SrRhCoO6 (P312), neutral Rh interstitial, 27-atom cell
functional: r²SCAN
net spin moment of the cell: 2.999 μB
largest spin moment on one atom: 0.579 μB

Cd3ZnS3Te (P3m1)
functional: HSE
energy of formation: -0.7 eV per atom